{"compound": "Y4Hf3O12", "space_group": "P-1", "system": "vacancy on the yttrium sublattice, Wyckoff position 2i (0.11, 0.13, 0.4), at the chemical potential limit that most favours the defect", "method": "r²SCAN with HSE06 band edges", "formation energy with the Fermi level at midgap [eV]": 1.31}
{"compound": "rock-salt CaS", "space_group": "Fm-3m", "system": "Ca vacancy, in the growth that favours it most", "method": "r²SCAN with HSE06 band edges", "formation energy with the Fermi level at midgap [eV]": 1.22}
{"compound": "monoclinic ZrO2", "system": "magnesium at an interstitial site, in the growth regime where the defect forms most readily", "method": "r²SCAN with HSE06 band edges", "remark": "further charges may be stable", "formation energy with the Fermi level at midgap [eV]": -0.44}
{"compound": "Mg3Nb2O8", "space_group": "Cmce", "system": "Li on Mg's site, site 8e at 0.25 0.13 0.25, in the growth that favours it most", "method": "r²SCAN with HSE06 band edges", "remark": "further charges may be stable", "formation energy with the Fermi level at midgap [eV]": 0.25}